Compound	Space group	Case	Functional	Remark	Result
AlIn7	P-6m2	-	PBEsol	-	mean atomic volume 25 A^3/atom
Sc2Zr3N4	P-3m1, no. 164	indium atom occupying a scandium lattice site, 1 out of 8	HSE06	-	electronic density of states near the Fermi level (within about 0.4 eV) 0.243 states/eV per atom
Fe3CuSb4Te4	Pm, no. 6	-	HSE06	not the ground state; doubtful	mean atomic volume 30 A^3/atom
PbN2S2	P212121, no. 19	neutral sulfur-on-lead antisite, vs. pure elements, 40 atoms/cell	MACE-MPA-0 (machine-learned potential)	doubtful: it includes the strain energy of another functional's geometry	formation energy E_f 1.6 eV